Compound & Space group & Functional & Result \\
\hline
Cs$_{2}$NaCuCl$_{6}$ & No. 225 & r²SCAN+rVV10 & NN Cu–Cl separation 2.36 angstrom; NN Na–Cl separation 2.74 angstrom; NN Cs–Cl separation 3.61 angstrom \\
La$_{2}$TiPd$_{3}$Sn$_{4}$ & No. 115 & r²SCAN & NN Pd–Sn separation 2.66 angstrom; NN Ti–Sn separation 2.75 angstrom; NN La–Pd separation 3.43 angstrom \\
ScMgCu$_{2}$Ga$_{2}$ & No. 164 & r²SCAN & NN Cu–Ga separation 2.45 angstrom; NN Sc–Ga separation 2.86 angstrom; NN Mg–Cu separation 2.92 angstrom \\
CaYNi$_{2}$ & No. 38 & r²SCAN & d$_{NN}$(Ni–Ni) 2.35 angstrom; NN Y–Ni separation 2.82 angstrom; NN Ca–Ni separation 2.97 angstrom \\